Simulation summary

* monoclinic O2Zr, (Cl_O–La_Zr) defect complex, charge +1, spin 1/2, on the O site with 3 Zr at a mean 2.09 Å, about C1 symmetry, nucleus: O with 4 Zr at 2.17 to 2.28 Å, 2.8 Å from the atom with the most spin: PBEsol on HSE06 geometries (remark: this charge is never the stable one) isotropic part of the ¹⁷O hyperfine tensor -3.67 MHz, anisotropic ¹⁷O hyperfine coupling constant b (A∥ = a + 2b) -5.44 MHz, quadrupolar coupling constant χ of oxygen-17 -0.95 MHz, spin-up minus spin-down electron count in the atom's Voronoi cell 0.033 electrons
* W substituting for Ru at the Σ7 (321)[-111] symmetric tilt grain boundary in CsCl-type RuAl, 1.0 solute atoms per nm²: GGA-PBEsol (remark: not checked against measurements) segregation energy from the same sort of site in bulk RuAl (negative if bound) at the most stable site -0.62 eV
* amorphous In-Zn-O with In:Zn = 1:5, Zn atom (bonded to 4 O; 3.33 Å from the defect) at an O vacancy (charge 0; the missing O was bonded to 4 Zn; nearest metals Zn at 1.7 Å, Zn at 1.8 Å, Zn at 1.9 Å, Zn at 2.1 Å and Zn at 3.2 Å): r²SCAN (remark: such values missed their lab check; a learned potential made the glass; it may ionize in a larger cell) nuclear quadrupole coupling constant C_Q of ⁶⁷Zn 33.5 MHz, EFG asymmetry parameter η 0.33
* amorphous In-Ga-Zn oxide (In:Ga:Zn = 5:1:6), In atom (neighbours O at 2.00, 2.04, 2.06 and 2.18 Å; nearest metal In at 3.30 Å; 2.56 Å from the defect) at interstitial H (charge +1; as a hydroxyl; nearest metals Zn at 2.4 Å, Zn at 2.4 Å, In at 2.6 Å, Ga at 2.7 Å and In at 2.9 Å): HSE06 ΔSCF on r2SCAN geometries (remark: not checked against measurements; a learned potential made the glass; without the cell's charged background, about 0.2 eV higher per unit of positive charge) In 3d XPS binding energy shift vs. the mean over In atoms in the defect-free film 0.53 eV
* Si-N bond breaking by H2O (aqueous, Si3N4 cluster model SiF3-N(SiH3)2), associative pathway in pure water, 2 extra explicit H2O: ωB97M-V/SMD//B3LYP-D4 (remark: this method missed its lab check; the change with temperature is unreliable; ωB97M-V's Si-N barriers are far below those from measured etch rates) effective activation Gibbs energy at 80 °C (maximum rise above the lowest preceding minimum, reactants included) 51.1 kJ mol⁻¹, log10 k (Eyring, per bond, k in s⁻¹, 80 °C, pure water) 5.3, effective activation Gibbs energy at 160 °C (maximum rise above the lowest preceding minimum, reactants included) 66.4 kJ mol⁻¹, log10 k (Eyring, per bond, k in s⁻¹, 160 °C, pure water) 5.0
* BN (F-43m), C on B's site next to interstitial H, charge -1, spin 1/2, about Cs symmetry, nucleus: H with 1 C at 1.03 Å, part of the defect, 1.03 Å from the atom with the most spin: r2SCAN on HSE06 geometries (remark: this charge is never the stable one) isotropic ¹H HFCC a_iso -7.80 MHz, axial component b of the ¹H hyperfine tensor (with A∥ = a + 2b) 18.7 MHz, spin-up minus spin-down electron count in the atom's Voronoi cell 0.011 electrons
* B4 OZn, (Ag_Zn–H_i) defect complex, charge +1, spin 1/2, about Cs symmetry, nucleus: Zn with 4 O at 1.94 to 2.01 Å, 3.03 Å from the atom with the most spin, mean of 2 alike: PBEsol on HSE06 geometries (remark: sensitive to the k-mesh; the isotropic part lacks core polarization) a_iso(⁶⁷Zn) -5.23 MHz, ⁶⁷Zn dipolar hyperfine coupling T (A∥ = a_iso + 2T) 1.34 MHz
* 2H-MoSe2 (P63/mmc), Ag on Mo's site: DD-RSH-CAM nearest-neighbour Ag–Se distance, charge state +1 2.61 Å, Ag displacement from the ideal lattice site, charge state +1 0.29 Å, nearest-neighbour Ag–Se distance, charge state 0 2.50 Å, Ag displacement from the ideal lattice site, charge state 0 0.37 Å, nearest-neighbour Ag–Se distance, charge state -1 2.57 Å, Ag displacement from the ideal lattice site, charge state -1 0.31 Å
* gas-phase dissociation Mo(C2Me2)(CO)5⁻ (in loosely held pieces) → Mo(CO)5⁻ + MeC≡CMe, C2Me2: 2-butyne: ωB97M-V//ωB97X-D3(BJ) (remark: not checked against measurements) dissociation energy at 0 K 0.08 eV
* 4H-SiC (P63mc), Al on Si's site next to Sc on Si's site, 4H polytype, charge -1, spin 1/2, on the hexagonal site of Si and the quasi-cubic site of Si, about Cs symmetry, nucleus: Al with 4 C at 1.95 to 1.99 Å, part of the defect, 1.99 Å from the atom with the most spin: r2SCAN on HSE06 geometries (remark: the isotropic part lacks core polarization) a_iso(²⁷Al) -24.0 MHz, ²⁷Al anisotropic hyperfine constant b (A∥ = a + 2b) 1.85 MHz
* amorphous In-Ga oxide (In:Ga = 2:1), O atom (neighbours Ga at 1.91 Å (which has 4 O), Ga at 1.98 Å (5 O), In at 2.28 Å (6 O), In at 2.32 Å (6 O)), defect-free, quenched sample 7: HSE06 ΔSCF on r2SCAN geometries (remark: not checked against measurements; a learned potential made the glass) O 1s XPS binding energy shift vs. the mean over O atoms in the defect-free film 0.77 eV
* TaC(100)-supported Nb_4 cluster (bare support), lowest-energy geometry found, no chemical reaction with the support: r2SCAN+rVV10 (remark: this method missed its lab check) island binding energy per atom with respect to well-separated adatoms (> 0 if bound) 1.51 eV, E_(N−1) + E_1 − E_N (adsorbed clusters and isolated adatom) 2.94 eV, E_form per atom (vs. bulk metal) 0.93 eV, E_b/n relative to isolated gas-phase atoms (positive = bound) 5.83 eV, dissociation energy into adsorbed 2-atom and 2-atom clusters 2.34 eV